Simulation summary

Calculations on LaGdIn6 (P4/mmm) with r2SCAN meta-GGA yield a worst-axis ρ0λ of 14.7 ×10⁻¹⁶ Ω m².

Calculations on Hf3Cu4Ge4 (Immm) with r2SCAN meta-GGA yield a density of states at the Fermi level with spin-orbit coupling of 0.41 per eV per atom.

Calculations on alpha-Li2MnSnS4 with r2SCAN meta-GGA yield a number of electrons in occupied 3d states per Mn atom of 5.3, a DOS-weighted average of E − E_VBM over occupied Mn 3d states of -2.12 eV, a number of electrons in occupied 5s states per Sn atom of 1.2, a DOS-weighted average of E − E_VBM over occupied Sn 5s states of -8.25 eV, a number of electrons in occupied 5p states per Sn atom of 2.0 and a number of electrons in occupied 3p states per S atom of 5.0.

With r2SCAN meta-GGA, we obtain for In2 Ni1 Sr8 (C2/m) a nearest-neighbour Sr–Ni distance of 2.98 Å and a nearest-neighbour Sr–In distance of 3.38 Å.

With HSE06 hybrid DFT, we obtain for C13H22N2O2 (P-1) a theoretical minimum vertical gap between the valence and conduction bands of 6.13 eV and a theoretical E_gap with SO coupling of 6.07 eV.

With r²SCAN+rVV10, we obtain for Nb1 Ru1 Te2 (P21/c) a Ru 4d contribution to N(EF) in states per eV per Ru atom of 1.42, a Nb 4d contribution to N(EF) in states per eV per Nb atom of 1.04, a Te 5s contribution to N(EF) in states per eV per Te atom of 0.017 and a Te 5p contribution to N(EF) in states per eV per Te atom of 0.36.

With r2SCAN meta-GGA, we obtain for As1 Sn3 Ta12 (Pmmm) a Re(ε) at 633 nm of 4.8 and an Im(ε) at 633 nm of 28.

With r²SCAN shifted to the HSE06 gap, we obtain for TaSbO4 (Pnna) an optical absorption edge at 1 μm⁻¹ (direct transitions only) of 4.26 eV, a theoretical absorption edge offset above Eg of 0.08 eV, an optical absorption edge at 10 μm⁻¹ (direct transitions only) of 4.56 eV, an α_dir(589 nm) of 0.00 per μm and a theoretical maximum power conversion efficiency of a 0.5 μm thick solar cell from direct absorption of 0.0 %.

Calculations on F6 Li1 Tc1 Tl1 (P-31c) with r2SCAN meta-GGA yield an electric field gradient (EFG) Vzz at technetium nuclei of 1.68 ×10²¹ V/m², an asymmetry parameter of the electric field gradient at Tc of 0.00, an abs(CQ) for Tc of 5.25 MHz, a highest nuclear quadrupole resonance frequency of technetium of 0.874 MHz, an electric field gradient (EFG) Vzz at fluorine nuclei of 10.2 ×10²¹ V/m² and an asymmetry parameter of the electric field gradient at F of 0.20.

Calculations on ZnFe(O2)F5 (Imma) with r²SCAN+U yield an electric field gradient (EFG) Vzz at zinc nuclei of 14.8 ×10²¹ V/m², an asymmetry parameter of the electric field gradient at Zn of 0.06, an abs(CQ) for Zn of 43.7 MHz, a highest nuclear quadrupole resonance frequency of zinc of 13.1 MHz, an electric field gradient (EFG) Vzz at iron nuclei of 3.30 ×10²¹ V/m² and an asymmetry parameter of the electric field gradient at Fe of 0.12.

With r2SCAN meta-GGA, we obtain for Ba3SrMg (Pm-3m) a nearest-neighbour Ba–Mg distance of 3.90 Å, a NN Ba–Ba separation of 4.13 Å and a nearest-neighbour Ba–Sr distance of 4.20 Å.

With r2SCAN meta-GGA, we obtain for Au1 Ca4 Pt1 (C2/c) a perceptual lightness L* of 85, a CIELAB a* of -3, a yellowness (b*) of 7 and a chroma in the CIE L*a*b* colour space of 8.

With r2SCAN meta-GGA, we obtain for Mg2 Pd2 Sc3 (C2/m) a mean atomic volume of 20.7 Å^3/atom.

With r²SCAN+rVV10, we obtain for Al2 Te5 (Cmc21) a mean atomic volume of 32.9 Å^3/atom.

With r2SCAN meta-GGA, we obtain for Ba1 Mg1 O6 Sr1 Te1 (F-43m) a K/G of 1.52, a compressional wave velocity of 6.37 km/s, a sound velocity vT (shear mode) of 3.77 km/s, a Debye velocity of 4.18 km/s, a Debye characteristic temperature of 529 K and a glass limit of κ_lat of 1.4 W/m·K.

With r2SCAN meta-GGA, we obtain for Au5 Ge1 Mg2 (Cmmm) an electric field gradient (EFG) Vzz at magnesium nuclei of -0.29 ×10²¹ V/m², an asymmetry parameter of the electric field gradient at Mg of 0.70, an abs(CQ) for Mg of 1.41 MHz, a highest nuclear quadrupole resonance frequency of magnesium of 0.392 MHz, an electric field gradient (EFG) Vzz at germanium nuclei of 4.80 ×10²¹ V/m² and an asymmetry parameter of the electric field gradient at Ge of 0.65.